DFT results

At the r2SCAN+rVV10 level, CaLaO2I (space group P21/m) shows an electrons per atom (filled shells, La 5d) of 1.4, a band centre from the valence band top (filled shells, La 5d) of -1.75 eV, an electrons per atom (filled shells, La 4f) of 0.2, a band centre from the valence band top (filled shells, La 4f) of -0.87 eV, an electrons per atom (filled shells, O 2p) of 5.0 and a band centre from the valence band top (filled shells, O 2p) of -1.06 eV.